Simulation summary

Crystal & Symmetry & Case & Theory & Remark & Result \\
\hline
pristine NiAl(110) & - & Cl atom (bonded to Al and 2 Ni of the surface) of reacted GeCl4 (split into Cl3Ge (on Al and Ni) and Cl (on Al and Ni)), adsorbed at a surface density of 1.08 × 10¹⁴ per cm² & PBEsol ΔSCF on r2SCAN+rVV10 geometries & its lab check passed, but had no case like this; other products may be lower & E$_B$(Cl 2p3/2) (E$_F$ = 0, calibrated to one experimental line) 198.95 eV \\
isolated neutral C–Al diatomic system & - & lowest state found, impact parameter b = 0, vs. E$_{cm}$ & scalar-relativistic ωB97M-V & not checked against measurements & internuclear separation at closest approach for E = 1 eV 1.423 angstrom; internuclear separation at closest approach for E = 3 eV 1.346 angstrom; internuclear separation at closest approach for E = 10 eV 1.180 angstrom; internuclear separation at closest approach for E = 30 eV 0.939 angstrom; internuclear separation at closest approach for E = 100 eV 0.657 angstrom; internuclear separation at closest approach for E = 300 eV 0.4579 angstrom \\
substrate-free (100) film of beta-Ga$_2$O$_3$ (C2/m) made up of 6 cationic layers & - & indexing cell: 12.2 × 3.0 × 5.8 Å, in-plane lattice: relaxed, reference area: as cut, surfaces: bare & one-shot HSE06 on r2SCAN+rVV10 orbitals and geometries & not checked against measurements & γ$_{surf}$ (mean of both faces) 0.51 J m-2; energy relative to the bulk β (C2/m) phase 93.8 meV per cation \\
a-HfO$_2$ slab with 6.7 surface OH per nm² & - & reaction Zr(NMe2)4 → ZrC8H24N4(H)* (in which the surface's O-H bond parts, with what it took from the surface in brackets; Zr(NMe2)4 = tetrakis(dimethylamido)zirconium), 1.19 nm² supercell & ωB97M-V//r2SCAN+rVV10 & r2SCAN+rVV10 missed its lab check on barriers; from a constrained structure, not a true saddle; one patch of a glass that a learned potential made & transition-state energy relative to the separated reactants -2.60 eV \\
Cu replacing Al at the coincidence heterointerface of Al$_3$Sc(111) and the Ta-terminated (0001) face of WC-prototype TaN & - & area per solute 0.87 nm², supercell with 1:4 surface cells, rotation angle 0°, in-plane strains in TaN of -1.6% and -1.6% & RPBE & not checked against measurements; an idealized interface, with no sites tried inside the TaN & lowest segregation energy, referenced to a substitutional site in bulk Al$_3$Sc (negative values favour segregation) 0.29 eV \\
reaction step from WCl$_5$* and BH$_2$* to WCl$_4$* and BH$_2$Cl* on the W(110) facet & - & - & harmonic transition-state theory on rev-vdW-DF2 & this method missed its lab check on barriers; only an estimate, as no saddle converged & log10 k$_{fwd}$ (s⁻¹ per site, unit coverages) at 200 °C 9.6; log10 k$_{fwd}$ (s⁻¹ per site, unit coverages) at 300 °C 9.9; log10 k$_{fwd}$ (s⁻¹ per site, unit coverages) at 400 °C 10.1; log10 k$_b$ (s⁻¹ per site, unit coverages) at 300 °C 10.5 \\
Pca2₁ HfO$_2$ with 3.12% Ba on cation sites, compensated by vacancies on 1.56% of O sites & - & biaxially strained (+2%) (001) film, single Hf$_{31}$BaO$_{63}$ SQS, coherent polarization reversal by exchange of the polar and nonpolar spacer layers & DFT (PBEsol) & the same calculation in r2SCAN+rVV10 missed its lab check; real films switch at far lower fields & intrinsic coercive field from max. dE/dP along the path, forward switching 17.8 MV/cm; intrinsic coercive field from max. dE/dP along the path, backward switching 17.5 MV/cm \\
1H-WS$_2$ monolayer, free-standing, with one top-side S point vacancy and one Sn atom & - & adatom site after deposition from below & r2SCAN+rVV10 & - & net Bader charge of Sn 0.70 e; Hirshfeld atomic spin moment, Sn 0.69 μ_B; total magnetization 0 μ_B; shortest Sn–S distance d$_{min}$ 2.65 angstrom \\
gas-phase reaction AsH2(iBu) → AsH + isobutane & - & - & transition-state theory on ωB97M-V//PBE0-D3(BJ) & not checked against measurements; the products need a change of spin & log10 k∞ (s⁻¹) at 200 °C -8.7; log10 k∞ (s⁻¹) at 300 °C -4.9; log10 k∞ (s⁻¹) at 400 °C -2.2 \\
HfIr$_3$ & No. 221 & - & LAK & not checked against measurements & combined area of the spin-up and spin-down Fermi surfaces 34.5 Å⁻²; average Fermi velocity 6.25 ×10⁵ m/s; density of states at the Fermi level 0.629 states/(eV atom) \\
gallium(III) nitride & - & interstitial beryllium atom, ground-state configuration in each charge state & HSE06 hybrid DFT & not checked against measurements & defect relaxation volume in charge state +2 at E$_F$ = E$_{VBM}$ 7.1 Å³; relaxation volume at charge +2, Fermi level at the bottom of the conduction band 19.3 Å³; formation energy shift per percent of tensile biaxial (001) strain, q = +2, at E$_F$ = E$_V$ -122 meV/%; strain derivative of the defect formation energy under uniaxial tension along [100], charge state +2, Fermi level at the VBM -42 meV/% \\
aluminium antimonide & - & interstitial nickel atom & HSE06 hybrid DFT & a lower state may be missing; a charge may not be stable; this method missed its lab check & lowest stable charge state q -2 e \\
solid Si5H8Cl4 (SMILES Cl[SiH2][Si]([SiH2]Cl)([SiH2]Cl)[SiH2]Cl) & - & I$\bar{4}$ phase, molecular solid, 1 formula unit in each primitive cell & PBE0-D4//rev-vdW-DF2 & the same calculation in rev-vdW-DF2 missed its lab check on differences between like compounds; melting and decomposition are ignored; a very soft mode may overstate the entropy and pressure & decadic logarithm of the saturation pressure p$_{sat}$ in Pa at 25 °C 1.4; decadic logarithm of the saturation pressure p$_{sat}$ in Pa at 75 °C 4.0; decadic logarithm of the saturation pressure p$_{sat}$ in Pa at 125 °C 6.0; equilibrium sublimation temperature at p = 1 Torr 311 K \\
clean (111) surface of silver & - & etch step HF(g) → F (on 1 Ag) + H (on 3 Ag) (HF breaking its H-F bond), 1.15 nm² surface cell & transition-state theory on RPBE//r2SCAN+rVV10 & not checked against measurements & log10 of the rate per empty site in s⁻¹ for gas-phase reactant at 1 Torr crossing the barrier at 25 °C -19.1; log10 of the rate per empty site in s⁻¹ for gas-phase reactant at 1 Torr crossing the barrier at 250 °C -9.4; log10 of the rate per empty site in s⁻¹ for gas-phase reactant at 1 Torr crossing the barrier at 600 °C -4.0 \\
Al$_3$Ta thermal ALD with alternating TaCl$_5$ and Al(CH$_3$)$_3$ pulses, TaCl$_5$ first, on Al-terminated Al$_3$Ta(110) & - & doses: 10 Pa for 2 s then 100 Pa for 10 s, with 5 s purges & a mean-field microkinetic model on rev-vdW-DF2 (worse than guessing on published processes) & this model missed its lab check; saturation is unsure, as dense layers rebuild the surface; the cycles deposit an excess of the co-reactant's metal, with solid C favoured; the co-reactant alone keeps depositing its own metal & net GPC (Al, 400 °C) 3.2 atoms/nm²; net GPC (Ta, 400 °C) 0.00 atoms/nm² \\
substitutional F at the O site in a-InGaZnO with In:Ga:Zn = 3:1:2 & - & O site originally coordinated by three In atoms at 2.03, 2.05 and 2.08 Å & HSE06 (relaxed in HSE06) & a learned potential made the glass; not checked against measurements; one site in one model & ΔE for filling V_O with ½F$_2$ (q = 0 → +1, E$_F$ = E$_{CBM}$, negative if favorable) -4.19 eV; ΔE for filling V_O with ½F$_2$ (q = +2 → +1, E$_F$ = E$_{CBM}$, negative if favorable) -5.25 eV \\